Calculated properties

At the DFT-r2SCAN level, β-NaN3 shows a conduction-band effective mass of 1.50 mₑ.
In experiments on BP (zincblende, F-43m) at ambient pressure, the electron mass is 0.67 m_e (300 K). At the DFT-r2SCAN level, wurtzite BP [P63mc] (pressure: 2 GPa) shows a conduction-band effective mass of 0.34 mₑ.
At the DFT-PBE level, rock-salt CaTe [Fm-3m] (at 1 GPa) shows a conduction-band effective mass of 0.33 mₑ.
According to PBEsol+D3, fluorite-type BaCl2 (pressure: 6 GPa) (remark: doubtful) has a conduction-band effective mass of 1.25 mₑ.